{"compound": "orthorhombic TiHfGe", "space_group": "Ima2", "method": "PBEsol", "D(E) averaged from about 0.4 eV below to about 0.4 eV above EF [states/eV per atom]": 0.575, "shear modulus (VRH average) [GPa]": 97.27, "isotropic Young's modulus in the Voigt–Reuss–Hill (VRH) scheme [GPa]": 236.9, "max. Γ phonon freq. (computed cell) [cm^-1]": 300.6, "energy relative to the composition-weighted average of Hf₂Ge and Ti₂Ge in their I4/mcm forms [meV atom⁻¹]": 25.92, "VRH Poisson's ratio": 0.218}
{"compound": "monoclinic SnCu₅", "space_group": "P2/m", "method": "HSE06", "D(E) averaged from about 0.4 eV below to about 0.4 eV above EF [states/eV per atom]": 0.217}